Compound  Case  Method  Remark  ¹⁷O C_Q [MHz]
non-crystalline InGaZnO₄ formed by cooling at 3 kelvin per picosecond  O atom (bonded to 1 In, 1 Ga and 2 Zn at 1.91 to 2.33 Å), defect-free, melt-quenched sample 1  LAK on r2SCAN geometries  such values missed their lab check; a learned potential made the glass  3.52